[r2SCAN with spin-orbit coupling] Cd2HgSe3 (space group Cc, no. 9): r²SCAN valence-band split-off gap Δ_so = 0.306 eV, r2SCAN spin splitting at the valence band maximum = 0.000 meV, coefficient of the k-linear term in the valence-band-edge spin splitting calculated with r2SCAN = 0.09 eV Å, Rashba character of the spin texture around the valence band maximum in r²SCAN = 22 %, uniaxial share of the spin texture around the valence band maximum, calculated with r2SCAN = 90 %
[r2SCAN+rVV10] zinc blende chromium arsenide: mass per unit volume = 4.75 g cm⁻³, cohesive energy = 3.37 eV per atom, density of states at the Fermi level = 0.382 per eV per atom; vs experiment: CrAs (B31 (MnP type), Pnma): density 6.81 g/cm³
[r²SCAN] Fe5B2P (space group I4/mcm, no. 140): mass per unit volume = 7.11 g cm⁻³, energy above the convex hull of competing phases = -3 meV atom⁻¹, cohesive energy = 5.18 eV per atom, density of states at the Fermi level = 0.57 per eV per atom
[r²SCAN] Ti2NdLiO6 (space group Pmc21, no. 26): formation enthalpy = -3.3 eV per atom